Relaxed structures from a DFT study of P on Sb's site at the Ga core of the 90° Shockley partial in GaSb (F-43m)

They can include metastable forms and reference structures, such as a clean host or a free molecule. Learned potentials proposed many of the starting structures, and made any amorphous part.

The defect in the dipole's cell (Ga288PSb287, charge -2), relaxed in r2SCAN:
576
Lattice="21.2393 -21.3152 0.0118 23.7565 21.3152 -0.032 0 0 17.3492" pbc="T T T"
Sb 22.124 -18.206 0.019
Ga 24.599 -17.308 0.018
Sb 24.488 -14.651 0.013
Sb 16.968 -14.641 0.012
Ga 19.477 -13.751 0.016
Ga 26.954 -13.717 0.007
Sb 11.875 -11.107 0.02
Sb 19.438 -11.087 0.012
Sb 26.918 -11.077 0.004
Ga 21.948 -10.208 0.01
Sb 21.977 -7.55 0.013
Sb 29.422 -7.566 -0.002
Ga 24.483 -6.658 0.008
Ga 31.913 -6.71 0.015
Ga 9.301 -6.622 0.018
Ga 16.976 -6.641 0.003
Sb 31.938 -4.072 0.002
Sb 9.21 -3.957 0.021
Sb 17.102 -3.976 -0.001
Sb 24.595 -4.004 0.013
Ga 4.149 -3.107 0.02
Ga 19.656 -3.106 0.005
Ga 27.098 -3.097 -0.001
Sb 19.999 -0.46 0.005
Sb 27.397 -0.456 0.007
Ga 22.513 0.447 -0.006
Ga 1.253 0.452 0.046
Sb 30.421 3.045 -0.008
Sb 22.839 3.096 0.005
Sb 38.343 3.053 -0.003
P 15.488 3.248 0.02
Ga 33.031 3.863 0.036
Ga 17.759 3.978 0.011
Ga 25.371 3.998 0.004
Ga 40.835 4.012 -0.009
Sb 18.025 6.627 0.007
Sb 33.085 6.571 0.006
Sb 25.496 6.658 0.003
Ga 20.517 7.524 0
Ga 28.02 7.542 0.006
Ga 35.612 7.506 -0.011
Sb 20.556 10.182 -0.002
Sb 28.059 10.207 -0.001
Ga 15.612 11.051 0.015
Ga 23.045 11.089 -0.008
Ga 30.578 11.092 0.007
Sb 15.584 13.684 0.043
Sb 23.016 13.749 -0.014
Sb 30.554 13.764 -0.007
Ga 18.052 14.586 -0.021
Ga 25.509 14.647 -0.013
Sb 25.41 17.307 -0.019
Ga 20.403 18.183 -0.02
Ga 34.429 -3.278 0.12
Sb 3.79 -0.449 0.109
Ga 8.623 0.432 0.087
Ga 14.98 0.899 0.321
Sb 34.851 -0.686 0.511
Ga 12.688 0.722 1.316
Sb 37.516 -0.615 1.921
Sb 13.226 -3.859 2.002
Sb 11.913 3.194 2.003
Ga 14.376 4.094 1.973
Sb 30.628 -11.094 2.146
Ga 13.171 -6.549 2.096
Ga 37.995 -3.211 2.142
Ga 15.845 -3.003 2.123
Sb 31 -0.479 2.093
Ga 42.531 0.468 2.148
Sb 19.079 3.095 2.145
Ga 7.036 4.057 2.129
Sb 14.375 6.717 2.14
Ga 9.418 7.596 2.098
Sb 21.657 17.286 2.144
Ga 24.124 18.193 2.147
Sb 18.386 -18.196 2.18
Ga 20.873 -17.294 2.187
Sb 20.75 -14.64 2.181
Sb 28.191 -14.62 2.158
Ga 15.646 -13.804 2.181
Ga 23.243 -13.755 2.179
Sb 15.644 -11.112 2.173
Sb 23.199 -11.1 2.175
Ga 33.131 -10.286 2.161
Ga 10.618 -10.166 2.191
Ga 18.167 -10.208 2.184
Ga 25.689 -10.2 2.177
Sb 33.116 -7.664 2.162
Sb 25.713 -7.55 2.175
Sb 10.632 -7.466 2.181
Sb 18.203 -7.532 2.19
Ga 35.588 -6.802 2.247
Ga 20.733 -6.66 2.184
Ga 28.207 -6.666 2.165
Sb 5.457 -3.97 2.197
Sb 20.854 -3.999 2.194
Sb 28.295 -4.014 2.164
Ga 23.379 -3.099 2.181
Ga 30.792 -3.14 2.173
Ga 7.964 -3.021 2.234
Sb 16.389 -0.374 2.203
Sb 23.656 -0.447 2.198
Ga 18.894 0.442 2.21
Ga 26.183 0.46 2.159
Sb 4.601 3.101 2.177
Sb 26.611 3.101 2.173
Ga 36.921 3.839 2.157
Ga 21.592 3.994 2.153
Ga 29.191 3.967 2.169
Sb 21.752 6.648 2.169
Sb 29.283 6.643 2.174
Sb 36.874 6.555 2.152
Ga 31.835 7.492 2.188
Ga 16.851 7.566 2.168
Ga 24.254 7.553 2.168
Sb 16.858 10.192 2.177
Sb 24.298 10.213 2.165
Sb 31.865 10.192 2.171
Ga 19.332 11.088 2.166
Ga 26.804 11.112 2.165
Sb 19.291 13.734 2.159
Sb 26.785 13.775 2.16
Ga 21.765 14.634 2.155
Ga 29.293 14.68 2.165
Sb 23.792 20.853 2.163
Sb 35.563 -4.175 2.306
Ga 5.095 0.457 2.259
Sb 34.266 2.982 2.251
Sb 7.686 -0.357 2.421
Ga 33.473 0.416 2.472
Sb 12.684 -0.358 3.848
Ga 12.083 -2.954 4.219
Ga 38.685 0.429 4.165
Sb 15.431 3.109 4.232
Ga 10.704 4.12 4.218
Sb 16.966 -14.656 4.344
Sb 24.482 -14.655 4.348
Ga 19.476 -13.761 4.347
Ga 26.96 -13.765 4.342
Sb 19.443 -11.098 4.346
Sb 26.907 -11.12 4.341
Ga 14.387 -10.161 4.331
Ga 21.953 -10.215 4.345
Ga 29.389 -10.249 4.323
Sb 21.986 -7.556 4.345
Sb 29.379 -7.619 4.332
Sb 14.405 -7.465 4.304
Ga 31.88 -6.846 4.328
Ga 24.49 -6.657 4.343
Ga 16.946 -6.588 4.349
Sb 31.872 -4.233 4.316
Sb 39.208 -4.057 4.331
Sb 24.605 -4.002 4.343
Ga 27.111 -3.107 4.334
Sb 27.365 -0.453 4.332
Sb 41.262 -0.464 4.256
Ga 29.868 0.421 4.273
Ga 1.251 0.458 4.34
Sb 22.823 3.105 4.33
Sb 38.315 3.077 4.311
Sb 8.234 3.228 4.319
Ga 17.919 3.972 4.34
Ga 25.362 4.005 4.33
Ga 40.832 3.996 4.308
Sb 18.035 6.626 4.334
Sb 10.659 6.743 4.253
Sb 25.504 6.67 4.336
Ga 20.52 7.529 4.338
Ga 35.621 7.498 4.331
Ga 13.146 7.564 4.317
Ga 28.03 7.563 4.333
Sb 13.131 10.193 4.327
Sb 20.559 10.182 4.331
Sb 28.082 10.237 4.331
Ga 23.045 11.089 4.334
Ga 30.608 11.142 4.33
Sb 23.011 13.746 4.327
Sb 30.62 13.833 4.326
Ga 18.051 14.61 4.33
Ga 25.5 14.641 4.326
Sb 25.389 17.297 4.319
Ga 20.41 18.199 4.306
Sb 22.128 -18.203 4.356
Ga 24.604 -17.305 4.357
Sb 11.876 -11.112 4.352
Ga 9.388 -6.496 4.357
Sb 17.028 -3.908 4.353
Sb 9.417 -3.784 4.36
Ga 4.116 -3.116 4.353
Ga 19.609 -3.086 4.358
Sb 3.763 -0.456 4.359
Sb 19.952 -0.44 4.445
Ga 15.166 0.442 4.388
Ga 22.487 0.455 4.395
Sb 30.419 3.049 4.361
Ga 33.048 3.879 4.433
Sb 33.083 6.581 4.387
Ga 15.623 11.032 4.351
Sb 15.605 13.656 4.374
Ga 34.29 -3.3 4.471
Ga 8.799 0.658 4.694
Sb 33.792 -0.702 4.925
Ga 11.084 0.652 5.685
Sb 31.193 -0.666 6.281
Sb 37.691 -0.485 6.411
Ga 42.494 0.451 6.442
Sb 11.825 3.14 6.375
Ga 14.306 4.007 6.445
Ga 9.432 7.58 6.445
Sb 18.36 -18.207 6.517
Ga 20.856 -17.309 6.524
Sb 20.738 -14.649 6.522
Sb 28.194 -14.614 6.524
Ga 23.236 -13.766 6.521
Ga 15.697 -13.748 6.511
Sb 15.67 -11.074 6.496
Sb 23.191 -11.109 6.518
Sb 30.636 -11.102 6.488
Ga 33.13 -10.265 6.509
Ga 10.619 -10.17 6.52
Ga 18.189 -10.187 6.509
Ga 25.682 -10.215 6.509
Sb 25.701 -7.566 6.514
Sb 33.115 -7.638 6.518
Sb 10.631 -7.472 6.523
Sb 18.223 -7.521 6.501
Ga 35.602 -6.805 6.545
Ga 20.751 -6.655 6.512
Ga 28.197 -6.702 6.506
Ga 13.164 -6.547 6.492
Sb 28.261 -4.058 6.51
Sb 5.432 -4.003 6.511
Sb 20.875 -3.998 6.51
Sb 13.212 -3.853 6.48
Ga 30.758 -3.266 6.477
Ga 37.957 -3.15 6.482
Ga 23.405 -3.097 6.515
Ga 7.925 -3.047 6.508
Sb 23.741 -0.449 6.532
Ga 26.255 0.471 6.524
Sb 4.609 3.116 6.512
Sb 19.115 3.088 6.518
Sb 26.599 3.118 6.508
Ga 21.625 3.986 6.512
Ga 29.161 3.993 6.501
Ga 37.03 3.972 6.515
Ga 7.06 4.067 6.518
Sb 21.752 6.647 6.509
Sb 36.945 6.647 6.498
Sb 14.334 6.653 6.487
Sb 29.274 6.662 6.507
Ga 16.824 7.516 6.502
Ga 24.256 7.545 6.506
Ga 31.813 7.54 6.524
Sb 16.85 10.154 6.513
Sb 24.299 10.206 6.502
Sb 31.855 10.223 6.507
Ga 19.325 11.066 6.497
Ga 26.804 11.097 6.501
Sb 19.296 13.713 6.488
Sb 26.775 13.759 6.494
Ga 21.762 14.644 6.492
Ga 29.28 14.652 6.49
Sb 21.66 17.301 6.48
Ga 24.129 18.208 6.487
Sb 23.808 20.87 6.481
Sb 35.567 -4.18 6.582
Ga 15.804 -2.997 6.56
Sb 7.343 -0.431 6.617
Ga 18.66 0.45 6.605
Ga 4.864 0.454 6.563
Sb 34.509 3.046 6.59
Sb 16.059 -0.338 6.745
Ga 35.217 0.455 6.798
Sb 11.079 -0.409 8.199
Sb 14.442 -7.51 8.639
Sb 39.207 -4.087 8.63
Ga 11.709 -3.002 8.554
Sb 27.559 -0.454 8.623
Sb 41.366 -0.466 8.642
Ga 30.157 0.432 8.604
Ga 38.852 0.393 8.614
Sb 30.465 3.085 8.644
Ga 10.694 4.089 8.566
Sb 10.65 6.714 8.613
Ga 18.051 14.587 8.648
Ga 20.404 18.187 8.648
Sb 22.131 -18.205 8.693
Ga 24.61 -17.308 8.694
Sb 24.493 -14.651 8.689
Sb 16.969 -14.643 8.686
Ga 19.476 -13.746 8.691
Ga 26.96 -13.72 8.683
Sb 11.878 -11.098 8.693
Sb 19.439 -11.079 8.687
Sb 26.924 -11.079 8.68
Ga 14.401 -10.19 8.668
Ga 21.952 -10.202 8.686
Ga 29.417 -10.208 8.66
Sb 29.429 -7.566 8.676
Sb 21.985 -7.542 8.688
Ga 31.926 -6.721 8.689
Ga 9.301 -6.62 8.692
Ga 16.98 -6.637 8.679
Ga 24.495 -6.649 8.686
Sb 31.962 -4.074 8.686
Sb 9.212 -3.955 8.695
Sb 17.102 -3.976 8.675
Sb 24.618 -3.988 8.689
Ga 4.151 -3.101 8.694
Ga 19.657 -3.105 8.686
Ga 27.137 -3.095 8.686
Sb 20.017 -0.46 8.69
Ga 1.246 0.451 8.719
Ga 22.539 0.451 8.69
Sb 38.34 3.044 8.673
Sb 8.276 3.108 8.665
Sb 22.85 3.101 8.685
Sb 15.508 3.24 8.684
Ga 33.072 3.91 8.707
Ga 25.379 4.001 8.688
Ga 40.832 4.006 8.665
Ga 17.987 4.056 8.683
Sb 33.092 6.604 8.678
Sb 18.064 6.687 8.682
Sb 25.498 6.661 8.681
Ga 28.023 7.538 8.685
Ga 35.625 7.519 8.664
Ga 13.133 7.557 8.654
Ga 20.547 7.568 8.676
Sb 13.127 10.183 8.661
Sb 20.572 10.215 8.673
Sb 28.061 10.205 8.675
Ga 15.619 11.027 8.678
Ga 23.059 11.11 8.669
Ga 30.578 11.093 8.683
Sb 15.594 13.654 8.696
Sb 23.023 13.765 8.662
Sb 30.554 13.765 8.669
Ga 25.514 14.658 8.663
Sb 25.412 17.315 8.656
Ga 34.46 -3.278 8.789
Sb 3.787 -0.444 8.783
Ga 8.609 0.43 8.756
Ga 14.939 0.682 9.017
Sb 34.968 -0.695 9.17
Ga 12.658 0.661 10.021
Sb 13.225 -3.858 10.679
Sb 37.54 -0.643 10.663
Sb 11.881 3.151 10.709
Sb 28.196 -14.621 10.837
Sb 15.651 -11.101 10.847
Sb 30.631 -11.099 10.828
Ga 33.132 -10.291 10.85
Ga 28.222 -6.653 10.844
Ga 13.17 -6.547 10.771
Ga 38.016 -3.241 10.819
Ga 15.852 -3.037 10.822
Ga 26.333 0.446 10.832
Ga 42.52 0.462 10.823
Ga 36.937 3.859 10.832
Ga 7.053 4.055 10.814
Ga 14.288 4.145 10.847
Sb 29.295 6.628 10.844
Sb 36.886 6.57 10.828
Sb 21.758 6.657 10.846
Ga 9.424 7.589 10.782
Ga 24.259 7.558 10.848
Sb 24.302 10.218 10.841
Sb 31.865 10.194 10.848
Ga 19.328 11.092 10.841
Ga 26.808 11.114 10.841
Sb 19.287 13.737 10.833
Sb 26.786 13.778 10.835
Ga 21.761 14.638 10.831
Ga 29.295 14.681 10.841
Sb 21.652 17.289 10.818
Ga 24.12 18.196 10.821
Sb 23.786 20.855 10.838
Sb 18.384 -18.198 10.855
Ga 20.873 -17.294 10.859
Sb 20.751 -14.638 10.855
Ga 15.654 -13.792 10.855
Ga 23.246 -13.752 10.853
Sb 23.205 -11.096 10.85
Ga 10.619 -10.166 10.867
Ga 18.172 -10.195 10.861
Ga 25.696 -10.194 10.851
Sb 33.114 -7.664 10.853
Sb 10.632 -7.466 10.855
Sb 18.209 -7.519 10.87
Sb 25.726 -7.542 10.851
Ga 35.602 -6.852 10.896
Ga 20.743 -6.651 10.861
Sb 35.605 -4.243 10.94
Sb 5.458 -3.968 10.872
Sb 20.871 -3.988 10.87
Sb 28.334 -3.998 10.853
Ga 23.405 -3.089 10.86
Ga 30.843 -3.132 10.873
Ga 7.965 -3.019 10.909
Sb 31.152 -0.476 10.862
Sb 16.407 -0.422 10.914
Sb 23.758 -0.441 10.857
Ga 18.899 0.445 10.882
Ga 5.098 0.458 10.935
Sb 34.296 3.026 10.915
Sb 4.613 3.103 10.856
Sb 19.14 3.1 10.852
Sb 26.631 3.101 10.85
Ga 29.214 3.946 10.862
Ga 21.636 4 10.855
Sb 14.354 6.753 10.85
Ga 31.84 7.495 10.87
Ga 16.849 7.56 10.854
Sb 16.855 10.19 10.856
Sb 7.691 -0.355 11.099
Ga 33.661 0.439 11.119
Sb 12.675 -0.379 12.552
Ga 12.078 -2.972 12.904
Sb 41.271 -0.464 12.949
Ga 38.701 0.437 12.876
Ga 10.719 4.101 12.929
Sb 10.663 6.729 12.938
Sb 22.129 -18.202 13.028
Ga 24.605 -17.303 13.031
Sb 16.969 -14.653 13.018
Sb 24.485 -14.652 13.023
Ga 19.478 -13.758 13.022
Ga 26.963 -13.758 13.017
Sb 11.879 -11.109 13.028
Sb 19.447 -11.095 13.02
Sb 26.914 -11.11 13.016
Ga 14.39 -10.158 13.005
Ga 21.957 -10.21 13.019
Ga 29.395 -10.228 12.998
Sb 21.996 -7.551 13.02
Sb 29.396 -7.595 13.013
Sb 14.407 -7.461 12.98
Ga 31.888 -6.78 13.012
Ga 16.949 -6.588 13.038
Ga 24.501 -6.648 13.019
Ga 9.386 -6.501 13.033
Sb 31.928 -4.162 13.034
Sb 39.214 -4.067 13.019
Sb 24.631 -3.994 13.019
Sb 9.413 -3.79 13.037
Ga 4.114 -3.116 13.027
Ga 19.615 -3.082 13.031
Ga 27.142 -3.093 13.027
Sb 3.767 -0.456 13.035
Sb 27.481 -0.45 13.035
Ga 1.253 0.457 13.014
Ga 22.524 0.451 13.042
Sb 15.427 3.106 13.025
Sb 22.831 3.104 13.035
Sb 38.314 3.086 12.994
Sb 8.24 3.232 13.02
Ga 17.915 3.976 13.014
Ga 25.375 3.995 13.023
Ga 40.832 3.998 12.985
Sb 18.03 6.631 13.022
Sb 25.508 6.662 13.01
Ga 20.517 7.531 13.012
Ga 35.624 7.502 13.006
Ga 13.143 7.564 13.036
Ga 28.036 7.552 13.007
Sb 13.129 10.195 13.028
Sb 20.556 10.184 13.006
Sb 28.084 10.228 13.003
Ga 15.621 11.033 13.035
Ga 23.043 11.091 13.008
Ga 30.608 11.137 13.008
Sb 23.008 13.747 13.001
Sb 30.619 13.828 13.001
Ga 18.049 14.603 13.01
Ga 25.498 14.641 13
Sb 25.386 17.297 12.993
Ga 20.411 18.199 12.986
Sb 17.032 -3.909 13.056
Ga 34.397 -3.304 13.084
Sb 19.979 -0.438 13.102
Ga 15.161 0.435 13.067
Ga 30.033 0.373 13.118
Sb 30.442 3.036 13.053
Ga 33.052 3.877 13.109
Sb 33.092 6.58 13.065
Sb 15.6 13.656 13.057
Sb 34.066 -0.732 13.414
Ga 8.807 0.662 13.378
Ga 11.088 0.652 14.384
Sb 37.718 -0.495 15.118
Ga 42.512 0.453 15.123
Sb 11.874 3.128 15.088
Ga 9.429 7.585 15.119
Sb 18.36 -18.205 15.193
Ga 20.856 -17.307 15.197
Sb 20.741 -14.648 15.195
Sb 28.191 -14.61 15.201
Ga 15.694 -13.752 15.185
Ga 23.237 -13.761 15.194
Sb 15.669 -11.077 15.169
Sb 23.196 -11.103 15.192
Sb 30.633 -11.095 15.161
Ga 10.62 -10.172 15.197
Ga 18.189 -10.195 15.185
Ga 25.687 -10.201 15.182
Ga 33.121 -10.24 15.19
Sb 25.715 -7.55 15.189
Sb 33.11 -7.617 15.195
Sb 10.632 -7.473 15.198
Sb 18.225 -7.53 15.18
Ga 35.599 -6.789 15.231
Ga 20.752 -6.657 15.185
Ga 28.21 -6.662 15.183
Ga 13.167 -6.55 15.17
Sb 5.43 -4.005 15.184
Sb 20.876 -4 15.18
Sb 28.314 -4.017 15.197
Sb 13.212 -3.856 15.162
Ga 37.969 -3.157 15.173
Ga 7.924 -3.051 15.184
Ga 23.405 -3.102 15.182
Ga 30.792 -3.097 15.167
Sb 23.735 -0.454 15.191
Sb 31.413 -0.54 15.182
Ga 4.87 0.451 15.241
Ga 26.244 0.459 15.18
Sb 4.6 3.114 15.19
Sb 19.051 3.094 15.221
Sb 26.615 3.107 15.189
Ga 21.582 3.982 15.206
Ga 29.178 3.993 15.19
Ga 37.016 3.968 15.193
Ga 7.046 4.07 15.201
Sb 14.347 6.607 15.196
Sb 21.745 6.641 15.181
Sb 36.941 6.642 15.173
Sb 29.276 6.66 15.184
Ga 16.815 7.524 15.193
Ga 24.254 7.537 15.178
Ga 31.816 7.531 15.203
Sb 16.843 10.162 15.2
Sb 24.295 10.199 15.174
Sb 31.858 10.217 15.184
Ga 19.323 11.061 15.176
Ga 26.802 11.091 15.172
Sb 19.293 13.707 15.168
Sb 26.773 13.754 15.165
Ga 21.759 14.641 15.169
Ga 29.278 14.65 15.164
Sb 21.659 17.299 15.16
Ga 24.129 18.206 15.164
Sb 23.821 20.87 15.16
Sb 35.572 -4.167 15.265
Ga 15.796 -2.969 15.258
Sb 7.352 -0.433 15.298
Ga 18.667 0.451 15.258
Sb 34.499 3.025 15.269
Ga 14.395 3.941 15.328
Sb 16.062 -0.294 15.431
Ga 35.24 0.441 15.439
Sb 11.099 -0.41 16.889
Ga 11.708 -3.007 17.235
Ga 29.942 0.393 17.184
Ga 10.681 4.099 17.229
Ga 14.398 -10.199 17.343
Ga 29.409 -10.206 17.331
Sb 14.44 -7.518 17.315
Sb 39.206 -4.09 17.322
Sb 41.385 -0.467 17.322
Ga 38.893 0.42 17.272
Sb 8.271 3.109 17.34
Sb 10.652 6.724 17.283
Ga 13.138 7.567 17.326
Sb 13.126 10.19 17.329
